{"formula": "Mn12O7F17", "sg": "P1", "xc": "r²SCAN+U", "net magnetic moment μ [μB per atom]": 1.5}
{"formula": "CsK2Sn2Cl7", "sg": "#44", "xc": "r²SCAN", "r2SCAN band gap without spin-orbit coupling [eV]": 2.44}
{"formula": "In2CrF6", "sg": "P-1", "xc": "r²SCAN+U", "largest local spin moment inside an integration sphere [μB]": 3.07}
{"formula": "ordered Cr2Sn0.5Ge0.5C", "sg": "#187", "case": "tin-119 Mössbauer spectra", "xc": "r²SCAN", "Sn isomer shift relative to CaSnO3 or SnO2 [mm/s]": 2.00, "quadrupole splitting ΔE_Q of Sn [mm/s]": 1.93, "Sn-site V_zz [×10²¹ V/m²]": -23.3, "tin electric field gradient (EFG) asymmetry parameter": 0.00}
{"formula": "Sc4IrBi2", "sg": "#140", "xc": "r²SCAN", "first-neighbor distance r(Sc–Ir) [Å]": 2.74, "first-neighbor distance r(Sc–Bi) [Å]": 3.04}
{"formula": "SrCu3Si", "sg": "#129", "xc": "r²SCAN", "average atomic basin volume of strontium from Bader analysis [Å^3]": 17.8, "average atomic basin volume of copper from Bader analysis [Å^3]": 17.0, "average atomic basin volume of silicon from Bader analysis [Å^3]": 18.9}
{"formula": "AgPF6 (silver hexafluorophosphate)", "sg": "#225", "xc": "r²SCAN", "compression modulus [GPa]": 31}
{"formula": "C8H10F3N3O4", "sg": "#1", "xc": "r²SCAN+rVV10 shifted to the HSE06 gap", "direct optical absorption onset E_onset at 1 μm⁻¹ [eV]": 6.01, "computed absorption edge offset above E_g [eV]": 0.31, "direct optical absorption onset E_onset at 10 μm⁻¹ [eV]": 6.07, "direct optical absorption coefficient α at λ = 589 nm [per μm]": 0.00, "limiting efficiency of a 0.5-micrometre-thick solar cell based on the direct absorption spectrum [%]": 0.0}
{"formula": "PbAsO2F", "sg": "#63", "xc": "r²SCAN", "enthalpy of formation [eV/atom]": -1.6}
{"formula": "Hf2Al", "sg": "P63/mmc", "xc": "r²SCAN", "wavelength of the reflectance dip [nm]": 580, "R at the reflectance dip [%]": 45}
{"formula": "C14H13IN2O3", "sg": "#2", "xc": "r²SCAN+rVV10 shifted to the HSE06 gap", "static refractive index n(0)": 1.91, "electronic part of the relative permittivity (ε_el)": 3.64, "RI at 589 nm": 2.03, "zero-frequency electronic birefringence Δn(0)": 0.498, "birefringence value (Δn) at λ = 589 nm": 0.705, "direct optical absorption onset E_onset at 1 μm⁻¹ [eV]": 3.12}
{"formula": "Mg4MnPt15", "sg": "#123", "xc": "r²SCAN", "Mn-site V_zz [×10²¹ V/m²]": -0.35, "manganese electric field gradient (EFG) asymmetry parameter": 0.00, "magnitude of the Mn quadrupole coupling constant [MHz]": 2.80, "highest pure quadrupole resonance frequency of manganese [MHz]": 0.840}
{"formula": "MgZn2-type KNa2", "xc": "r²SCAN", "bare conduction-electron plasma energy E_p [eV]": 4.01, "lowest plasmon excitation energy [eV]": 4.96, "plasmonic FOM (−Re ε/Im ε) at 633 nm": 7.6, "total solar absorptance of an opaque surface [%]": 9, "luminous transmittance of a 10 nm thick film [%]": 86, "spectral extent of optical hyperbolicity [eV]": 0.00}
{"formula": "Ca2YRh9", "sg": "#166", "xc": "r²SCAN", "plasma energy [eV]": 3.40, "√⟨v_F²⟩ [×10⁵ m/s]": 3.00, "ρ·λ [×10⁻¹⁶ Ω m²]": 14.6, "minimum plasma frequency [eV]": 2.16, "maximum Drude plasma frequency [eV]": 3.88, "ρλ product along the best axis [×10⁻¹⁶ Ω m²]": 11.9}
{"formula": "Fr3Ca2I2Br5", "sg": "#139", "xc": "r²SCAN shifted to the HSE06 gap+SOC", "static refractive index n(0)": 1.78, "electronic part of the relative permittivity (ε_el)": 3.18, "RI at 589 nm": 1.82, "zero-frequency electronic birefringence Δn(0)": 0.013, "birefringence value (Δn) at λ = 589 nm": 0.016, "Abbe number (ν_d)": 30}
{"formula": "CrVO4", "sg": "C2/m", "xc": "r²SCAN+U", "magnitude of the V quadrupole coupling constant [MHz]": 4.29, "highest pure quadrupole resonance frequency of vanadium [MHz]": 0.919}
{"formula": "Cu7GaAl4", "sg": "P-1", "xc": "r²SCAN", "DOS(E_F) [per eV per atom]": 0.19}
{"formula": "Cu9Zn2Ga", "sg": "#123", "xc": "r²SCAN", "spectral extent of optical hyperbolicity [eV]": 0.00, "average imaginary part of the interband relative permittivity (800–2500 nm)": 15}
{"formula": "BiNiB3O7", "sg": "#39", "xc": "r²SCAN+U", "computed VBM–CBM gap [eV]": 3.1}
{"formula": "C6H3Ag2ClO4S", "sg": "#14", "xc": "r²SCAN+rVV10", "energy above the convex hull [meV atom⁻¹]": 324, "crystal binding energy relative to isolated atoms [eV/atom]": 4.79, "mass per unit volume [g cm⁻³]": 3.43}
{"formula": "ScAgSn", "sg": "#216", "xc": "HSE06", "computed VBM–CBM gap [eV]": 0.0}
{"formula": "HgAu2Cl8", "sg": "#15", "xc": "r²SCAN+rVV10", "mean net atomic charge of Hg from Bader analysis [e]": 0.95, "mean net atomic charge of Au from Bader analysis [e]": 0.86, "mean net atomic charge of Cl from Bader analysis [e]": -0.33}
{"formula": "Na4LiOsO6", "sg": "#12", "xc": "r²SCAN", "energy separation to the next valence band of the same spin [eV]": 1.16}
{"formula": "Au4Sn5Bi", "sg": "#71", "xc": "r²SCAN", "Au 5d contribution to N(E_F) in states per eV per Au atom": 0.098, "Sn 5s contribution to N(E_F) in states per eV per Sn atom": 0.084, "Sn 5p contribution to N(E_F) in states per eV per Sn atom": 0.45, "Bi 6s contribution to N(E_F) in states per eV per Bi atom": 0.020, "Bi 6p contribution to N(E_F) in states per eV per Bi atom": 1.08}
{"formula": "FeNi2Zn", "sg": "#139", "xc": "r²SCAN", "bare conduction-electron plasma energy E_p [eV]": 6.30, "smallest eigenvalue of the unscreened plasma frequency tensor [eV]": 5.92, "lowest plasmon excitation energy [eV]": 12.02, "plasmonic FOM (−Re ε/Im ε) at 633 nm": 0.08, "total solar absorptance of an opaque surface [%]": 35, "luminous transmittance of a 10 nm thick film [%]": 16}
{"formula": "BaIrGeBi", "sg": "#129", "xc": "HSE06", "computed VBM–CBM gap [eV]": 0.0}
{"formula": "Ba(N3)2", "sg": "P21/m", "xc": "r²SCAN", "average atomic basin volume of barium from Bader analysis [Å^3]": 25.0, "average atomic basin volume of nitrogen from Bader analysis [Å^3]": 14.5}
{"formula": "ScRh5In4", "sg": "P4/mmm", "xc": "r²SCAN", "first-neighbor distance r(Sc–Rh) [Å]": 2.76, "first-neighbor distance r(Rh–In) [Å]": 2.77}
{"formula": "YPd3O6", "sg": "#65", "xc": "r²SCAN", "largest local spin moment inside an integration sphere [μB]": 0.20, "energy by which the best altermagnetic configuration is favored over the best non-altermagnetic one [meV per magnetic atom]": -3.1}
{"formula": "C13H13Br3O3", "sg": "#2", "xc": "r²SCAN+rVV10", "per-atom electron population of the occupied Br(4p) states": 5.0, "normalized first moment of the occupied Br 4p projected density of states about the VBM [eV]": -1.93}
{"formula": "Fe4Sb12Te", "sg": "#204", "xc": "r²SCAN", "net magnetic moment μ [μB per atom]": 0.0}
{"formula": "MnRhAu2", "sg": "#123", "xc": "r²SCAN", "DOS(E_F) [per eV per atom]": 0.54}